DFT results

An I-for-Te substitution in monoclinic ordered CdS₀.₄Se₀.₄Te₀.₂ (space group Cm) (on 1 of 4 sublattice sites) was studied in DFT (r2SCAN) (remark: doubtful), where its substitution energy equals 0.64 eV.

Within r²SCAN+rVV10+SOC, Sn substituting for Al in BaZn3Al4 (space group P4/mmm) (1 in 16) (remark: doubtful) is found to have a substitution energy of -0.06 eV.

Within SevenNet-0 (machine-learned potential), neutral antisite Pt on the S sublattice (site 2 of 4) in monoclinic niobium tin platinum sulfide (NbSnPt₂S₈) (space group C2/m) (24-atom cell, chemical potentials of the pure elements) (remark: doubtful: it includes the strain energy of another functional's geometry) is found to have a ΔEf of 0.56 eV.

The neutral N interstitial in hexagonal Zr₁₀In₃Bi₃ intermetallic (space group P6̄2m) (32-atom cell, chemical potentials of the pure elements) was studied in optPBE-vdW (remark: doubtful: it includes the strain energy of another functional's geometry), where its ΔEf equals -4.03 eV.

Within hybrid DFT (HSE06), the (010) monoclinic In₃Al₂NP₄ surface (space group Cm) (7.8 Å thin film) is found to have a theoretical smallest direct gap of 2.312 eV.

Within r²SCAN+D3(BJ), a Bi-for-S substitution in 1T-TiS₂ (on 1 of 18 sublattice sites) is found to have a cell length a of 3.399 Å, a lattice parameter c of 5.847 Å, an average of the 3 shortest interatomic distances from the doping site of 2.980 Å and a ΔV_atom/V_atom of 2.352 %.

Within hybrid DFT (HSE06), the neutral P self-interstitial in tetragonal In₃PAsSb (space group P4̄m2) (24-atom cell, chemical potentials of the pure elements) (remark: doubtful: it includes the strain energy of another functional's geometry) is found to have a ΔEf of 2.40 eV.

A15 Nb₃In was studied in DFT (r2SCAN), where its density of states within about 0.4 eV of the Fermi energy equals 1.219 states/eV per atom.

Within PBEsol+SOC, the (0001) surface of VPd3 (space group P63/mmc) (4.4 Å film) is found to have a net spin moment of 0.37 μ_B/atom.

Within DFT (PBEsol), tetragonal Fe₅Pt₃Pd₂ intermetallic (space group P4/mmm) is found to have a ΔEf of -0.13 eV atom⁻¹.

Within PBEsol+SOC, orthorhombic calcium copper platinum oxide (CaCuPtO₄) (space group Imma) is found to have a largest local magnetic moment (spin contribution) of 0.540 Bohr magnetons and a maximum absolute m_orb over all atomic sites of 0.028 Bohr magnetons.

Within r²SCAN+D3(BJ), V substituting for Nb (site 1 of 2) in Hf2ZrNb2S10 (space group P3m1) (1 in 6) (remark: doubtful: the cells may be in different spin or electronic states, so their differences needn't come from the stated change) is found to have a substitution energy of 0.14 eV.

A neutral In-site vacancy in famatinite-type In₀.₂₅Ga₀.₇₅P (space group I4̄2m) (32 atoms/cell) was studied in DFT (r2SCAN) (remark: doubtful: the moment doesn't fit the electron count, so bands are partly filled on this k-mesh), where its theoretical maximum bandgap in the neighbourhood of the Fermi energy equals 1.219 eV and its theoretical HOMO-LUMO gap equals 0.000 eV.

the (010) monoclinic Sc₄CN surface (space group C2/m) (9.7 Å thin film) was studied in DFT (PBEsol), where its density of states within about 0.2 eV of the Fermi energy equals 0.891 states/eV per atom.

Within DFT (r2SCAN), orthorhombic TaWMo₂ intermetallic (space group Immm) is found to have a V/N of 16.2 A^3/atom.

Within DFT (PBEsol), the neutral F interstitial in trigonal barium osmium bismuth oxide (BaOsBiO₆) (space group P312) (27 atoms/cell) is found to have a density of states within about 0.4 eV of the Fermi energy of 0.414 states/eV per atom, a spin polarization near EF of 21.50 %, a M_tot per cell of 1.796 Bohr magnetons and a largest local magnetic moment (spin contribution) of 0.296 Bohr magnetons.

K4PdAs2 (space group R-3m) was studied in DFT (PBEsol), where its ΔEf equals -0.30 eV atom⁻¹.

tetragonal barium strontium lead oxide (BaSr₂PbO₅) (space group P4̄2m) was studied in DFT (r2SCAN) (remark: doubtful), where its hole eff. mass (directional harmonic avg.) equals 1.394 m_e.

A neutral Cu-site vacancy in cubic NbPtCu₄ intermetallic (space group F4̄3m) (24 atoms/cell) was studied in rev-vdW-DF2 (remark: doubtful: the average over energy may be far from the value at the Fermi level itself, and can even change the other way), where its density of states within about 0.4 eV of the Fermi energy equals 0.473 states/eV per atom.

Neutral antisite As on the Zn sublattice in monoclinic lanthanum zinc hafnium arsenide (LaZnHfAs₃) (space group P2₁/m) (24 atoms/cell) was studied in DFT (r2SCAN), where its mean outward relaxation of the nearest neighbours around the defect equals 0.110 Å and its maximum host-atom displacement equals 0.279 Å.

Within r²SCAN+D3(BJ), a Cu-for-In substitution in Bi2Te3-type In₂Te₃ (on 1 of 14 sublattice sites) is found to have a density of states within about 0.4 eV of the Fermi energy of 0.403 states/eV per atom.

Within DFT-LDA, the (010) monoclinic ordered In₀.₈Al₀.₂P₀.₄As₀.₆ surface (space group Cm) (8.4 Å thin film) (remark: doubtful: it includes the strain energy of another functional's geometry) is found to have a surface energy per unit area of 0.73 J/m2.

Within PET-OMat-S+D3(BJ) (machine-learned potential), triclinic In₂Ga₆AsSe₇ (space group P1) (near configuration) is found to have a defect–defect interaction energy (negative if attractive) of -0.135 eV.

Within MS1, the (010) monoclinic AgBi₂Se₃Cl surface (space group P2₁/m) (4.1 Å thin film) is found to have an electron affinity (EA) of 3.90 eV.

Within HSEsol, a neutral O-site vacancy (2-fold site) in a sheet of CuSO₄ (24 atoms/cell) (remark: doubtful) is found to have an electron affinity (EA) of 6.11 eV.

Within DFT (PBEsol), neutral antisite Br on the Na sublattice (site 2 of 2) in rhombohedral cesium sodium yttrium bromide (CsNa₂YBr₆) (space group R3) (30-atom cell, chemical potentials of the pure elements) is found to have a ΔEf of 3.24 eV.

Within hybrid DFT (HSE06), SrCaPtLi (space group Cm) is found to have a ΔEf of -0.52 eV atom⁻¹.

Within hybrid DFT (HSE06), a neutral Mo-site vacancy (next to 4 Ta and 4 W) in trigonal Ta₃W₂Mo₄ intermetallic (space group P3̄m1) (36-atom cell, chemical potentials of the pure elements) (remark: doubtful: it includes the strain energy of another functional's geometry) is found to have a ΔEf of 4.12 eV.

Within DFT-LDA, cubic hafnium boride (HfB₁₂) (space group Fm3̄m) is found to have a density of states within about 0.4 eV of the Fermi energy of 0.099 states/eV per atom.

A S-for-O substitution in double perovskite Ba₂ScSbO₆ (on 1 of 24 sublattice sites) was studied in DFT-LDA (remark: doubtful: it includes the strain energy of another functional's geometry), where its substitution energy equals 4.65 eV.

Within hybrid DFT (HSE06), the (11-20) surface of BaPd2Ga (space group R-3m) (13.1 Å film) (remark: doubtful: it includes the strain energy of another functional's geometry) is found to have a surface energy per unit area of 0.79 J/m2.

A neutral At vacancy in a sheet of LaOAt (24-atom cell) was studied in hybrid DFT (HSE06) (remark: doubtful), where its electron affinity (EA) equals 2.85 eV.